Simulation summary

* ZrTiAg intermetallic in P4/nmm, no. 129: EAM (force field) shear modulus (VRH average) 27.07 GPa, Hill-averaged Young's modulus 74.55 GPa, elastic stiffness constant C11 140.2 GPa, elastic stiffness constant C12 66.21 GPa, elastic stiffness constant C13 97.38 GPa, elastic stiffness constant C33 108.0 GPa
* TiIrAuCu in Pmmm: PET-OMAD-S (machine-learned potential) shear modulus (VRH average) 80.37 GPa, Hill-averaged Young's modulus 213.2 GPa, νH 0.327, speed of sound (longitudinal, polycrystalline) 4.621 km s⁻¹, vt (polycrystal) 2.345 km s⁻¹, Debye temperature derived from elastic moduli 323.0 K
* vanadium germanide (V5Ge) in Cmmm, no. 65: PET-OMat-S (machine-learned potential) shear modulus (VRH average) 56.82 GPa, Hill-averaged Young's modulus 154.0 GPa, νH 0.355, speed of sound (longitudinal, polycrystalline) 6.143 km s⁻¹, vt (polycrystal) 2.915 km s⁻¹, Debye temperature derived from elastic moduli 409.6 K
* cotunnite (lead(II) chloride): DFT (r2SCAN) shear modulus (VRH average) 11.11 GPa, Hill-averaged Young's modulus 29.44 GPa, νH 0.325, speed of sound (longitudinal, polycrystalline) 2.722 km s⁻¹, vt (polycrystal) 1.386 km s⁻¹ [experiment: shear modulus 10.24 GPa (orthorhombic, single crystal, 298 K, isotropic Hill average from single-crystal elastic constants, Brillouin scattering), Poisson's ratio 0.342 (orthorhombic, 298 K, Hill average of single-crystal constants, Brillouin scattering elastic constants), longitudinal speed of sound 2.698 km/s (orthorhombic, 298 K, isotropic Hill average from single-crystal constants, Brillouin scattering elastic constants), transverse speed of sound 1.323 km/s (orthorhombic, 298 K, isotropic Hill average from single-crystal constants, Brillouin scattering elastic constants)]
* BaCa2Bi2 intermetallic in P-3m1, no. 164: PET-OMAD-S (machine-learned potential) shear modulus (VRH average) 14.90 GPa, Hill-averaged Young's modulus 37.81 GPa, elastic stiffness constant C11 47.00 GPa, elastic stiffness constant C12 19.31 GPa, elastic stiffness constant C13 20.72 GPa, elastic stiffness constant C33 32.81 GPa
* ordered Mg0.5Hg0.5SnAs0.5P1.5 in P1, no. 1: MACE-MPA-0 (machine-learned potential) shear modulus (VRH average) 17.70 GPa, Hill-averaged Young's modulus 48.38 GPa, highest zone-center phonon frequency of the computed cell 344.7 cm-1, energy of mixing ΔE_mix (reference states: MgHgSn2As4 and MgHgSn2P4, both in space group I-4) 2.819 meV atom⁻¹, νH 0.367, speed of sound (longitudinal, polycrystalline) 4.112 km s⁻¹
* strontium gold phosphide (Sr2AuP) in R3m, no. 160: BLYP shear modulus (VRH average) 15.49 GPa, Hill-averaged Young's modulus 39.97 GPa, total energy with respect to the Fm-3m structure -8.44 meV atom⁻¹, νH 0.290, speed of sound (longitudinal, polycrystalline) 3.242 km s⁻¹
* ordered In0.6Al0.4As0.8Sb0.2 in R3m, no. 160: hybrid DFT (HSE06) shear modulus (VRH average) 31.70 GPa, Hill-averaged Young's modulus 80.74 GPa, elastic stiffness constant C11 106.1 GPa, elastic stiffness constant C12 37.65 GPa, elastic stiffness constant C13 32.05 GPa, elastic stiffness constant C33 119.9 GPa
* Ti2PtAl3 intermetallic in R-3m, no. 166: hybrid DFT (HSE06) shear modulus (VRH average) 101.7 GPa, Hill-averaged Young's modulus 249.4 GPa, elastic stiffness constant C11 265.9 GPa, elastic stiffness constant C12 70.20 GPa, elastic stiffness constant C13 93.42 GPa, elastic stiffness constant C33 331.2 GPa
* barium tin telluride (BaSn2Te3) in P-3m1, no. 164: MACE-MPA-0 (machine-learned potential) shear modulus (VRH average) 18.44 GPa, Hill-averaged Young's modulus 46.78 GPa, elastic stiffness constant C11 57.79 GPa, elastic stiffness constant C12 18.49 GPa, elastic stiffness constant C13 25.56 GPa, elastic stiffness constant C33 48.40 GPa
* As2P10Ru3 in P1, no. 1: SevenNet-l3i5 (machine-learned potential) shear modulus (VRH average) 46.20 GPa, Hill-averaged Young's modulus 124.1 GPa, highest zone-center phonon frequency of the computed cell 443.9 cm-1, energy of mixing ΔE_mix (reference states: RuP4 and RuAs4, both in space group P-1) 24.71 meV atom⁻¹, νH 0.343, speed of sound (longitudinal, polycrystalline) 6.122 km s⁻¹
* Ir2RhCu in P4mm: PET-OMat-S (machine-learned potential) shear modulus (VRH average) 132.2 GPa, Hill-averaged Young's modulus 335.6 GPa, elastic stiffness constant C11 462.3 GPa, elastic stiffness constant C12 134.6 GPa, elastic stiffness constant C13 178.1 GPa, elastic stiffness constant C33 305.0 GPa